Crystal & System & Theory & Remark & log₁₀ of uptake rate on Ru(0001) over hydroxylated Si₃N₄ (lower limit, 150 °C) & log₁₀ of uptake rate on Ru(0001) over hydroxylated Si₃N₄ (lower limit, 250 °C) & log₁₀ of uptake rate on Ru(0001) over hydroxylated Si₃N₄ (lower limit, 350 °C) & Upper limit of the base-10 logarithm of the rate of uptake on Ru(0001) relative to that on hydroxylated Si₃N₄ at 150 °C & Upper limit of the base-10 logarithm of the rate of uptake on Ru(0001) relative to that on hydroxylated Si₃N₄ at 250 °C & Upper limit of the base-10 logarithm of the rate of uptake on Ru(0001) relative to that on hydroxylated Si₃N₄ at 350 °C \\
\hline
bare (0001)-oriented Ru relative to (0001)-oriented β-Si₃N₄ with surface group densities of 6.0 nm⁻² for OH and 6.0 nm⁻² for NH & initial uptake of (1,3-cyclohexadiene)(p-cymene)ruthenium with no inhibitor, gas-phase precursor at a pressure of 10 Pa & transition-state theory on r2SCAN+rVV10 (no better than guessing on published processes) & this method missed its lab check on sticking probabilities; first steps on ideal surfaces, not a film's selectivity; the limits are for a further step that takes 1 s or no time; the slab has a lower form; this approach missed its lab check on selectivity; uptake on Ru(0001) may be too high; uptake on hydroxylated Si3N4 may be too low & 14.7 & 12.9 & 11.7 & 17.1 & 17.7 & 18.1 \\